First-principles data

At the r2SCAN+rVV10 level, SiF₄(ads) on clean Mo(110) (coverage 0.89 × 10¹⁴ cm⁻², molecular state) (remark: at best metastable, as a reacted form is lower in r2SCAN+rVV10) shows a closest bonding distance of adsorbate F to surface Mo of 2.19 Å and a maximum change in Si–F bond length upon adsorption of 0.176 Å.